First-principles data

crystal, space group, case, functional, remark, result
monoclinic HfZr2WC4, Cm, +0.5% strain applied along the [001] axis, DFT-PBEsol, -, longest distance from C to its first shell of neighbours 2.347 Å; mean transverse strain -0.113 %
rhombohedral Ge2SiC, R3m, under 6 GPa pressure, DFT-PBE, doubtful, longest distance from C to its first shell of neighbours 2.046 Å
orthorhombic W2C, -, "(001) biaxial strain, ε = -2.4%", DFT-PBE, -, longest distance from C to its first shell of neighbours 2.126 Å; strain normal to the (001) plane 2.125 %
WSiC2, Pmn21, -, DFT-PBEsol, -, longest distance from C to its first shell of neighbours 2.124 Å
monoclinic Tl2CO3, C2/m, "(010) biaxial strain, ε = +3%", DFT (r2SCAN), -, longest distance from C to its first shell of neighbours 1.305 Å; strain normal to the (010) plane -2.230 %
monoclinic TaNb2CN2, C2/m, under 4 GPa pressure, DFT-PBE, -, longest distance from C to its first shell of neighbours 2.196 Å; change in volume -1.242 %
orthorhombic W8SiCN6, Fmm2, -1% strain applied along the [100] axis, DFT-PBEsol, -, longest distance from C to its first shell of neighbours 2.387 Å; mean transverse strain 0.325 %
orthorhombic Si5C7, Amm2, under 0.5 GPa pressure, r2SCAN+rVV10, -, longest distance from C to its first shell of neighbours 1.734 Å; change in volume -1.891 %
orthorhombic CsB2C6, Amm2, +0.8% strain applied along the [010] axis, DFT-PBE, -, longest distance from C to its first shell of neighbours 1.538 Å; mean transverse strain -0.129 %
monoclinic Si6C5Ge, Cm, -1.6% strain applied along the [001] axis, DFT-PBEsol, -, longest distance from C to its first shell of neighbours 1.984 Å; mean transverse strain 0.360 %
Ti4CN3, C2/m, -0.8% uniaxial strain along [100], DFT-PBEsol, -, longest distance from C to its first shell of neighbours 2.104 Å; mean transverse strain 0.191 %
monoclinic TaNbCN, Cm, -1.2% strain applied along the [010] axis, DFT-PBEsol, -, longest distance from C to its first shell of neighbours 2.240 Å; mean transverse strain 0.302 %
orthorhombic Zr2TiNbC2Si2, Pmm2, "(010) biaxial strain, ε = +1.6%", DFT (r2SCAN), -, longest distance from C to its first shell of neighbours 2.415 Å; strain normal to the (010) plane -0.564 %
NbW3C4, Imm2, +1.5% biaxial strain in the (100) plane, DFT-PBE, -, longest distance from C to its first shell of neighbours 2.277 Å; strain normal to the (100) plane -0.935 %
monoclinic Ti5C2N3, C2/m, "(001) biaxial strain, ε = +1%", DFT (r2SCAN), -, longest distance from C to its first shell of neighbours 2.157 Å; strain normal to the (001) plane -0.472 %
monoclinic Ge5SnSiC5, Pm, +1% strain applied along the [010] axis, DFT-PBEsol, -, longest distance from C to its first shell of neighbours 2.098 Å; mean transverse strain -0.149 %
Fe2C, Pnnm, -, DFT-PBEsol, -, longest distance from C to its first shell of neighbours 1.923 Å
monoclinic TaWTi6C8, P2/m, -2.25% strain applied along the [010] axis, DFT-PBEsol, -, longest distance from C to its first shell of neighbours 2.190 Å; mean transverse strain 0.496 %
Ta2MoVC4, C2/m, -1% biaxial strain in the (001) plane, DFT (r2SCAN), -, longest distance from C to its first shell of neighbours 2.227 Å; strain normal to the (001) plane 0.598 %
orthorhombic CaCO3, Pnma, -, DFT-PBE, -, longest distance from C to its first shell of neighbours 1.303 Å
orthorhombic NbMnC, Pnc2, -, DFT-PBEsol, -, longest distance from C to its first shell of neighbours 2.118 Å
monoclinic Ag2ZnC4N4S4, C2/c, -1.5% strain applied along the [100] axis, DFT-PBEsol, -, longest distance from C to its first shell of neighbours 1.178 Å; mean transverse strain 0.738 %
monoclinic GeC5Si2, Cm, -1% strain applied along the [100] axis, DFT (r2SCAN), -, longest distance from C to its first shell of neighbours 2.012 Å; mean transverse strain 0.110 %
monoclinic Si8C7Ge, Pm, +2.25% strain applied along the [001] axis, DFT-PBE, -, longest distance from C to its first shell of neighbours 2.030 Å; mean transverse strain -0.420 %